DFT results

According to HSE06, HgAs2 (space group Pna21) (on the lattice of ZnAs2) has a calculated smallest valence-to-conduction band gap at the same k-point of 1.357 eV.
At the revTPSS level, HfSiC2 (space group P3m1) shows a calculated smallest valence-to-conduction band gap at the same k-point of 0.847 eV.
At the RS-DDH level, chlorine (space group Cmce) (at 1.5 GPa) shows a calculated smallest valence-to-conduction band gap at the same k-point of 5.258 eV.
According to PBE0, In4Al2NAs5 (space group P3m1) (-2% biaxial strain in the (0001) plane) (remark: doubtful: the run may have ended in a false, metastable or unconverged electronic or spin state) has a calculated smallest valence-to-conduction band gap at the same k-point of 0.582 eV.
At the LDA level, Rb2CuAuI6 (space group I4/mmm) shows a calculated smallest valence-to-conduction band gap at the same k-point of 0.955 eV.
At the HSEsol level, SnAl2ZnN4 (space group Pm) shows a calculated smallest valence-to-conduction band gap at the same k-point of 2.050 eV.
At the PBEsol level, BaCaPb (space group Pnma) shows a calculated smallest valence-to-conduction band gap at the same k-point of 0.207 eV.
According to SG4, HfFr2H6 (space group P-3m1) has a calculated smallest valence-to-conduction band gap at the same k-point of 1.556 eV.
According to TM, SiGe5 (space group P21/m) has a calculated smallest valence-to-conduction band gap at the same k-point of 0.590 eV.
At the HSE06 level, vacancy-ordered double perovskite Rb2SeBr6 shows a calculated smallest valence-to-conduction band gap at the same k-point of 2.917 eV, a hole conductivity effective mass (directional harmonic mean) of 1.860 m_0, a shear modulus (VRH average) of 5.64 GPa, a VRH-averaged elastic modulus E of 14.30 GPa, an elastic constant C11 of 16.01 GPa and an elastic constant C12 of 7.30 GPa.
At the HSE06 level, ZnWN2 (space group P63mc) (at 20 GPa) shows a calculated smallest valence-to-conduction band gap at the same k-point of 2.212 eV.
At the HSE06 level, Mg7S2Se2Te3 (space group R3m) shows a calculated smallest valence-to-conduction band gap at the same k-point of 2.339 eV.
According to r2SCAN0, CdAgCuGeSe2Te2 (space group P1) (+1% uniaxial strain along [010]) has a calculated smallest valence-to-conduction band gap at the same k-point of 1.436 eV.
At the PBEsol+D3(BJ) level, CdS (space group R3m) (at 4.5 GPa) shows a calculated smallest valence-to-conduction band gap at the same k-point of 1.377 eV. In the lab, CdS (hexagonal, P63mc) at ambient pressure shows a band gap of 2.53 eV.
According to HSE06, 8H-silicon carbide (+5.4% shear strain between [11-20] and [1-100]) has a calculated smallest valence-to-conduction band gap at the same k-point of 3.680 eV, a median photon energy of the optical transitions of 8.854 eV, an E_strain of 19.16 meV/atom and a tangential stress of 11.06 GPa. Experimentally, unstrained SiC (3C, F-43m) has a smallest direct gap of 5.8 eV (X5v-X1c critical point transition, assigned with band calculation, reflectivity).
At the GW (G₀W₀@PBE) level, yttrium chloride (space group P63/m) shows a calculated smallest valence-to-conduction band gap at the same k-point of 6.166 eV.
According to HSE12, AlCdH5 (space group Immm) has a calculated smallest valence-to-conduction band gap at the same k-point of 2.128 eV.
According to HSE06, AlZn2NS2 (space group Cmc21) has a calculated smallest valence-to-conduction band gap at the same k-point of 3.658 eV and a hole conductivity effective mass (directional harmonic mean) of 0.573 m_0.
At the PBEsol level, Zr3HfY4O14 (space group R-3m) (+1.5% biaxial strain in the (0001) plane) shows a calculated smallest valence-to-conduction band gap at the same k-point of 2.877 eV.
According to DD-RSH-CAM, zinc hexafluorozirconate (space group P-31c) has a calculated smallest valence-to-conduction band gap at the same k-point of 12.81 eV.
According to r²SCAN, TaLaSr2O6 (space group C2/m) (-3% biaxial strain in the (001) plane) has a calculated smallest valence-to-conduction band gap at the same k-point of 4.303 eV.
According to r2SCAN+rVV10, Al4InP2Sb3 (space group Imm2) (+0.75% uniaxial strain along [001]) has a calculated smallest valence-to-conduction band gap at the same k-point of 1.040 eV.
According to HSE06, CO2 (space group Cmce) (at 0.5 GPa) has a calculated smallest valence-to-conduction band gap at the same k-point of 9.153 eV and a hole conductivity effective mass (directional harmonic mean) of 2.435 m_0.
According to PBE0-1/3, C10H5ClF2P2OS (space group P-1) has a calculated smallest valence-to-conduction band gap at the same k-point of 4.363 eV.
According to HSE06+D3(BJ), MgCdSn4O6 (space group Pm) (-2% biaxial strain in the (001) plane) has a calculated smallest valence-to-conduction band gap at the same k-point of 1.813 eV.
According to r2SCAN0, Sc2PbZrO6 (space group R3) has a calculated smallest valence-to-conduction band gap at the same k-point of 5.416 eV and a median photon energy of the optical transitions of 9.325 eV.
At the HSE06 level, β-lead dioxide (+1% biaxial strain in the (001) plane) shows a calculated smallest valence-to-conduction band gap at the same k-point of 0.209 eV and a median photon energy of the optical transitions of 5.276 eV.
According to rVV10, C10H8N2S (space group P-1) (at 4.5 GPa) has a calculated smallest valence-to-conduction band gap at the same k-point of 2.865 eV.
According to HSE06, Ga3In5N8 (space group C222) has a calculated smallest valence-to-conduction band gap at the same k-point of 1.321 eV and a median photon energy of the optical transitions of 6.604 eV.
At the r2SCAN+D3(BJ) level, C2H6N10S2 (space group P-1) shows a calculated smallest valence-to-conduction band gap at the same k-point of 2.556 eV.
According to HSE06+D3, C3H9ClSi (space group P21/m) (+1.8% shear strain between [001] and [010]) has a calculated smallest valence-to-conduction band gap at the same k-point of 7.237 eV, an E_strain of 0.032 meV/atom and a tangential stress of 0.065 GPa.
At the LDA level, carbon ditelluride (space group Pbcn) (-0.8% biaxial strain in the (001) plane) shows a calculated smallest valence-to-conduction band gap at the same k-point of 1.020 eV.